{"compound": "YAlGe", "space_group": "No. 63", "method": "r²SCAN", "remark": "metallic, and in good metals electrons carry most of the heat", "κe (Wiedemann–Franz, 300 K) [W/(m·K)]": 40, "bulk/shear modulus ratio": 1.42, "longitudinal wave velocity [km/s]": 5.75, "shear wave velocity [km/s]": 3.46, "Debye sound velocity vD [km/s]": 3.83, "Debye temperature [K]": 418, "minimum phonon thermal conductivity [W/(m·K)]": 0.95}
{"compound": "Mg6AgSn", "space_group": "No. 123", "method": "r²SCAN", "remark": "metallic, and in good metals electrons carry most of the heat", "κe (Wiedemann–Franz, 300 K) [W/(m·K)]": 85, "bulk/shear modulus ratio": 1.95, "longitudinal wave velocity [km/s]": 4.74, "shear wave velocity [km/s]": 2.61, "Debye sound velocity vD [km/s]": 2.91, "Debye temperature [K]": 314, "minimum phonon thermal conductivity [W/(m·K)]": 0.73}
{"compound": "Ti3Si", "space_group": "No. 59", "method": "r²SCAN", "remark": "metallic, and in good metals electrons carry most of the heat", "κe (Wiedemann–Franz, 300 K) [W/(m·K)]": 11, "bulk/shear modulus ratio": 1.82, "longitudinal wave velocity [km/s]": 7.32, "shear wave velocity [km/s]": 4.12, "Debye sound velocity vD [km/s]": 4.59, "Debye temperature [K]": 548, "minimum phonon thermal conductivity [W/(m·K)]": 1.4}
{"compound": "YCoAl5", "space_group": "No. 123", "method": "r²SCAN", "remark": "metallic, and in good metals electrons carry most of the heat", "κe (Wiedemann–Franz, 300 K) [W/(m·K)]": 73, "bulk/shear modulus ratio": 1.27, "longitudinal wave velocity [km/s]": 7.22, "shear wave velocity [km/s]": 4.48, "Debye sound velocity vD [km/s]": 4.94, "Debye temperature [K]": 571, "minimum phonon thermal conductivity [W/(m·K)]": 1.4}
{"compound": "MgHfZn", "space_group": "P4/nmm", "method": "r²SCAN", "remark": "metallic, and in good metals electrons carry most of the heat", "κe (Wiedemann–Franz, 300 K) [W/(m·K)]": 24, "bulk/shear modulus ratio": 1.57, "longitudinal wave velocity [km/s]": 4.15, "shear wave velocity [km/s]": 2.44, "Debye sound velocity vD [km/s]": 2.70, "Debye temperature [K]": 301, "minimum phonon thermal conductivity [W/(m·K)]": 0.70}
{"compound": "Y3SnC", "space_group": "No. 221", "method": "r²SCAN", "remark": "metallic, and in good metals electrons carry most of the heat", "κe (Wiedemann–Franz, 300 K) [W/(m·K)]": 22, "bulk/shear modulus ratio": 1.28, "longitudinal wave velocity [km/s]": 5.60, "shear wave velocity [km/s]": 3.46, "Debye sound velocity vD [km/s]": 3.82, "Debye temperature [K]": 398, "minimum phonon thermal conductivity [W/(m·K)]": 0.85}
{"compound": "TiW2", "space_group": "P-3m1", "method": "r²SCAN", "remark": "metallic, and in good metals electrons carry most of the heat", "κe (Wiedemann–Franz, 300 K) [W/(m·K)]": 47, "bulk/shear modulus ratio": 2.77, "longitudinal wave velocity [km/s]": 4.95, "shear wave velocity [km/s]": 2.44, "Debye sound velocity vD [km/s]": 2.74, "Debye temperature [K]": 324, "minimum phonon thermal conductivity [W/(m·K)]": 0.86}
{"compound": "TaRu3", "space_group": "Pm-3m", "method": "r²SCAN", "remark": "metallic, and in good metals electrons carry most of the heat", "κe (Wiedemann–Franz, 300 K) [W/(m·K)]": 57, "bulk/shear modulus ratio": 2.18, "longitudinal wave velocity [km/s]": 5.91, "shear wave velocity [km/s]": 3.15, "Debye sound velocity vD [km/s]": 3.52, "Debye temperature [K]": 430, "minimum phonon thermal conductivity [W/(m·K)]": 1.1}